Simulation summary

CaRhSb (space group Pnma)
functional: r²SCAN
optical dielectric constant (real part, 633 nm): 0.64
imaginary part of the dielectric constant at a wavelength of 633 nm: 6.8

PdPt₁₂Cu₃ (space group P4/mmm)
functional: r²SCAN
optical dielectric constant (real part, 633 nm): -21
imaginary part of the dielectric constant at a wavelength of 633 nm: 22

Mg₁₄AlSi (space group P6̄m2)
functional: r²SCAN
optical dielectric constant (real part, 633 nm): -34
imaginary part of the dielectric constant at a wavelength of 633 nm: 17

IrPt₂ (space group P3̄m1)
functional: r²SCAN
optical dielectric constant (real part, 633 nm): -26
imaginary part of the dielectric constant at a wavelength of 633 nm: 23